Calculated properties

Ba2 Pd4 Sc1 Sn3 [P4̄m2], neutral Pd monovacancy (site 3 of 3), cell size N_atoms = 30 / DFT (r2SCAN) / average nearest-neighbor outward relaxation at the defect site 0.101 angstrom / max. displacement of host atoms 0.441 angstrom
Mn1 Ni2 Zn1 [Fm3̄m], neutral Ni monovacancy, cell size N_atoms = 32 / DFT (r2SCAN) / average nearest-neighbor outward relaxation at the defect site -0.082 angstrom / max. displacement of host atoms 0.101 angstrom
CdZn3Te4 [R3m], neutral Te vacancy (site 1 of 4), 32-atom cell / DFT (r2SCAN) / average nearest-neighbor outward relaxation at the defect site -0.096 angstrom / max. displacement of host atoms 1.219 angstrom
Be4 Cd1 Te8 Zn3 [P3m1], neutral Be monovacancy (site 2 of 4), cell size N_atoms = 48 / DFT (r2SCAN) / average nearest-neighbor outward relaxation at the defect site 0.068 angstrom / max. displacement of host atoms 0.200 angstrom
CrFeCo2 [P4/mmm], neutral Cr vacancy, 32-atom cell / DFT (r2SCAN) (remark: doubtful: the run may have ended in a false, metastable or unconverged electronic or spin state) / average nearest-neighbor outward relaxation at the defect site -0.098 angstrom / max. displacement of host atoms 0.250 angstrom
In1 N3 Sc1 Y1 [P2/m], neutral Y monovacancy, cell size N_atoms = 24 / DFT (r2SCAN) / average nearest-neighbor outward relaxation at the defect site 0.097 angstrom / max. displacement of host atoms 0.119 angstrom
Al5 As3 In1 N3 [Cm], neutral As monovacancy (site 1 of 3), cell size N_atoms = 36 / DFT (r2SCAN) / average nearest-neighbor outward relaxation at the defect site -0.300 angstrom / max. displacement of host atoms 0.570 angstrom
N5 Nb3 Ta1 V1 [Amm2], neutral Ta monovacancy, cell size N_atoms = 50 / DFT (r2SCAN) / average nearest-neighbor outward relaxation at the defect site 0.127 angstrom / max. displacement of host atoms 0.146 angstrom
Ta5 W3 [P4/mmm], neutral Ta monovacancy (site 1 of 3), cell size N_atoms = 32 / DFT (r2SCAN) / average nearest-neighbor outward relaxation at the defect site -0.041 angstrom / max. displacement of host atoms 0.042 angstrom
Co2 Fe3 Ni4 Pt3 [Pm], neutral Ni monovacancy (next to 3 Co, 4 Fe, 3 Ni and 2 Pt), cell size N_atoms = 24 / DFT (PBEsol) / average nearest-neighbor outward relaxation at the defect site -0.016 angstrom / max. displacement of host atoms 0.046 angstrom
N1 Te1 Ti3 [Cmcm], neutral Ti monovacancy (site 1 of 2), cell size N_atoms = 30 / DFT (r2SCAN) / average nearest-neighbor outward relaxation at the defect site 0.038 angstrom / max. displacement of host atoms 0.114 angstrom
NbMnRuIr [F-43m], neutral Nb-on-Ru antisite, 32-atom cell / DFT (r2SCAN) / average nearest-neighbor outward relaxation at the defect site 0.030 angstrom / max. displacement of host atoms 0.059 angstrom
Mg1 S6 Se1 Zn6 [R3m], neutral Zn monovacancy (site 6 of 6), cell size N_atoms = 42 / DFT (r2SCAN) / average nearest-neighbor outward relaxation at the defect site 0.021 angstrom / max. displacement of host atoms 0.106 angstrom
Cd1 Hg1 S1 Te1 [P3m1], neutral Cd on the Te site (site 3 of 3), cell size N_atoms = 36 / DFT (r2SCAN) / average nearest-neighbor outward relaxation at the defect site 0.092 angstrom / max. displacement of host atoms 0.467 angstrom
Ag1 Al4 Ti5 [P4/mmm], neutral Al monovacancy (site 1 of 2), cell size N_atoms = 40 / DFT (r2SCAN) / average nearest-neighbor outward relaxation at the defect site -0.015 angstrom / max. displacement of host atoms 0.064 angstrom
Bi1 Ir1 Sc1 [F4̄3m], neutral Ir monovacancy, cell size N_atoms = 24 / DFT (r2SCAN) / average nearest-neighbor outward relaxation at the defect site -0.015 angstrom / max. displacement of host atoms 0.053 angstrom